Calculated properties

When the reaction O-SbCl2* + H2S → O-SbCl(SH)* + HCl (co-reactant's ligand exchange; following O-H* + SbCl3 → O-SbCl2* + HCl; the grafted Sb is bonded to one O of the surface) on hydroxylated α-cristobalite SiO2(101) with 4.9 single silanols per nm² (periodic surface cell, 1.63 nm²) is calculated with RPBE//r2SCAN+rVV10 (remark: not checked against measurements), the adsorption energy before reaction (negative if bound) is -0.08 eV, the reaction energy ΔE, separated reactants → separated products is 0.35 eV, the reaction energy ΔE, separated reactants → separated products, at the most favorable site found is 0.19 eV, the reaction energy ΔE, separated reactants → adsorbed products (before desorption) is 0.32 eV and the energy required to desorb the gaseous product is 0.02 eV. When the recoil ejection of CuH from the surface of initially bare Cu(111), then modified (added H: 13.7 per nm²) (kick along the outward normal to the group CuH as a whole with ligands that it shared with its neighbours, which has 9 Cu-Cu, 2 Cu-H and 2 H-Cu bonds to the surface and whose Cu lies 0.79 Å below the highest atom, 0.66 nm² cell at 0 K, one trajectory after a recoil of 5.716 eV, the departing fragment being the kicked atoms with any ligands that hung on them, less any that have broken away) is calculated with r2SCAN molecular dynamics, the fragment magnetic moment from atomic-sphere integration, t = 132.57 fs is 0.24 μ_B and the fragment magnetic moment from atomic-sphere integration, t = 180.97 fs is 0.32 μ_B. We ran rev-vdW-DF2//r2SCAN+rVV10 on surface-hydroxylated hexagonal La2O3(0001) with a rearranged, OH-bearing structure, after replacement of 7.5 × 10¹⁴ OH/cm² with Br (1.20 nm^2 surface supercell) (remark: a rebuilt layer, which a real surface needn't reach) and found that its surface-modification-induced change in vacuum level relative to the electrostatic potential at the slab center is 1.97 eV. When the reaction O-Sn(tBu)(NMe2)2* + H2O → O-Sn(tBu)(NMe2)(OH)* + HNMe2 (co-reactant's ligand exchange; following O-H* + Sn(tBu)(NMe2)3 → O-Sn(tBu)(NMe2)2* + HNMe2; the grafted Sn is bonded to one O of the surface) on hydroxylated rutile SnO2(110) with 4.7 on-top OH and 4.7 bridging OH per square nanometre (periodic surface cell, 1.29 nm²) is calculated with r2SCAN+rVV10 (remark: sensitive to the slab's thickness), the Bader charge of the reacting Sn atom at the transition state is 2.02 e, the Bader charge of the reacting N atom at the transition state is -1.21 e, the Bader charge of the reacting O atom at the transition state is -1.24 e and the Bader charge of the reacting H atom at the transition state is 0.56 e.